Simulation summary

Crystal, Symmetry, System, Theory, Remark, Surface energy [J m-2]
ScNbB2, Pmn21, "(100) surface, 9.5 Å film", LDA, doubtful: it includes the strain energy of another functional's geometry, 2.97
orthorhombic S, "Cmmm, No. 65", "(001) surface plane, film thickness 7.7 Å", r2SCAN, doubtful: it includes the strain energy of another functional's geometry, 0.08
trigonal intermetallic TiTa2, "P-3m1, No. 164", "(0001) surface plane, film thickness 14.1 Å", vdW-DF2, doubtful: it includes the strain energy of another functional's geometry, 2.50
monoclinic Al2As3In2P, "Cm, No. 8", "(010) surface plane, film thickness 8.2 Å", PET-MAD-S 1.6+D3(BJ) (machine-learned potential), -, 0.84
hexagonal hafnium iron germanide HfFe6Ge6, "P6/mmm, No. 191", "(10-11) surface plane, film thickness 11.3 Å", PBEsol, not the ground state, 1.72
orthorhombic CGe3Si2, "Imm2, No. 44", "(100) surface plane, film thickness 9.1 Å", r2SCAN, -, 1.21
monoclinic cobalt copper telluride CoCuTe4, "P21/c, No. 14", "(001) surface plane, film thickness 9.5 Å", MACE-MPA-0 (machine-learned potential), -, 0.27
rhombohedral GeN2Zn, "R3m, No. 160", "(11-20) surface plane, film thickness 8.0 Å", PBEsol, -, 1.32
wurtzite GaSb, -, "(11-20) surface plane, film thickness 12.8 Å", PBE+D3, doubtful: it includes the strain energy of another functional's geometry, 0.55
rock-salt CdS, Fm-3m, "(001) surface, 10.8 Å film", LAK, doubtful: it includes the strain energy of another functional's geometry, 0.30
orthorhombic intermetallic CuSn4, "Ccce, No. 68", "(110) surface plane, film thickness 11.4 Å", PBE, -, 0.43
chalcopyrite LiInTe2, I-42d, "(110) surface, 11.5 Å film", PBE, -, 0.28